Computed values

Crystal & Symmetry & Method & Result & expt. \\
\hline
Ti$_{6}$BiSb & P-6m2 & SevenNet-l3i5 (machine-learned potential) & elastic constant C44 5.92 GPa & - \\
rock-salt LaS & Fm-3m & MS2 & elastic constant C44 23.02 GPa; Poisson's ratio (Hill average) 0.291; longitudinal speed of sound in a polycrystal 5.027 km/s; transverse speed of sound in a polycrystal 2.729 km/s; elastic Debye temperature 309.4 K & Debye temperature = 276 K (NaCl type, calorimetric, from specific heat at helium temperatures) \\
HfPtSi & F-43m & PBE & elastic constant C44 80.10 GPa; Poisson's ratio (Hill average) 0.323; longitudinal speed of sound in a polycrystal 4.600 km/s; transverse speed of sound in a polycrystal 2.352 km/s; elastic Debye temperature 294.0 K & - \\
NiCuAl3 & P-3m1 & SevenNet-l3i5 (machine-learned potential) & elastic constant C44 41.57 GPa; Poisson's ratio (Hill average) 0.332; longitudinal speed of sound in a polycrystal 6.440 km/s; transverse speed of sound in a polycrystal 3.231 km/s; elastic Debye temperature 444.0 K & - \\